DFT results

[HSEsol] tetragonal Ir3Ru2Zn(1 1 0) slab [No. 123], 7.6 Å film: calculated band gap = 0.00 eV
[HSEsol] monoclinic Hf2S9SeSn3 [No. 8]: calculated band gap = 1.52 eV
[DFT (PBEsol)] orthorhombic GeSi2Ti2V(0 1 0) slab [No. 65], 4.3 Å film: calculated band gap = 0.00 eV
[HSE06 hybrid DFT] CoRuY2, (110)-cut slab, about 7 Å thick: calculated band gap = 0.00 eV
[HISS] RhSb, (001) film, about 10 Å thick, with Bi for the outermost Sb: calculated band gap = 0.00 eV
[DFT (PBEsol)] CaIrGaSn [Cmc21]: calculated band gap = 0.00 eV
[HSE06 hybrid DFT] TaNbWMo [P4mm], (110) surface, 6.8 Å film: calculated band gap = 0.00 eV
[r2SCAN+D3(BJ)-ATM] monoclinic CdPSSe2 [No. 12]: calculated band gap = 1.79 eV
[HSE06 hybrid DFT] tetragonal AsCuIn2Te2(1 0 0) slab [No. 119], 8.7 Å film: calculated band gap = 0.83 eV
[optB86b-vdW] monoclinic Ag2Ba2Ca3 [No. 12]: calculated band gap = 0.00 eV
[GW (G0W0 from HSE06)] monoclinic InS2Sb [No. 8]: calculated band gap = 0.67 eV
[HSE06 hybrid DFT] Pb4Se3Te [P21/m]: calculated band gap = 0.88 eV
[mTASK] tetragonal AgBaBi(1 0 0) slab [No. 129], 12.4 Å film: calculated band gap = 0.56 eV
[MS0] rhombohedral S3Sr4(10-11) slab [No. 166], 7.3 Å film: calculated band gap = 0.00 eV
[HSE06+D3(BJ)] monoclinic NbSSeSnTe2 [No. 6]: calculated band gap = 0.00 eV
[HSE06 hybrid DFT] GaMnPd2, (100)-cut slab, about 8 Å thick ({110} on the underlying tetragonal axes), with Cd for the outermost Ga: calculated band gap = 0.00 eV